Computed values

| compound | symmetry | theory | result |
|---|---|---|---|
| In3Ga3PSb5 | Cm, #8 | MACE-MPA-0 (machine-learned potential) | Hill shear modulus 22.50 GPa; isotropic Young's modulus in the Voigt–Reuss–Hill (VRH) scheme 58.27 GPa; VRH Poisson's ratio 0.295; hardness (Vickers, empirical estimate) 3.398 GPa |
| Pt4Ag2Se5S | Cm, #8 | PBEsol | Hill shear modulus 22.79 GPa; isotropic Young's modulus in the Voigt–Reuss–Hill (VRH) scheme 61.47 GPa; highest Gamma-point phonon wavenumber of the calculated cell 338.3 cm^-1; ΔE_mix vs. P-3m1 Pt2AgSe3 and P-3m1 Pt2AgS3 2.918 meV/atom; VRH Poisson's ratio 0.348; longitudinal acoustic velocity (polycrystalline average) 3.124 km s⁻¹ |
| AlB2AsPSb | Cm, #8 | PBEsol | Hill shear modulus 70.37 GPa; isotropic Young's modulus in the Voigt–Reuss–Hill (VRH) scheme 171.3 GPa; highest Gamma-point phonon wavenumber of the calculated cell 687.9 cm^-1; ΔE_mix vs. P3m1 AlB2P2Sb and P3m1 AlB2As2Sb 0.543 meV/atom; VRH Poisson's ratio 0.217; hardness (Vickers, empirical estimate) 10.62 GPa |
| Co3Ni2Ag | P-6m2 | PET-OMat-S (machine-learned potential) | Hill shear modulus 66.19 GPa; isotropic Young's modulus in the Voigt–Reuss–Hill (VRH) scheme 175.4 GPa; stiffness matrix element C11 283.5 GPa; stiffness matrix element C12 137.5 GPa; stiffness matrix element C13 93.60 GPa; stiffness matrix element C33 288.3 GPa |